Calculations on tetragonal Al5Co2Hf in I4/mmm with PBEsol yield a near-Fermi-level density of states (DOS, window half-width ≈ 0.4 eV) of 0.450 states/eV per atom.

With SOGGA, we obtain for a film, in (110) orientation, of Rh4RuHf5 (about 9 Å thick, with Co for the outermost Rh) a WF of 4.0 eV.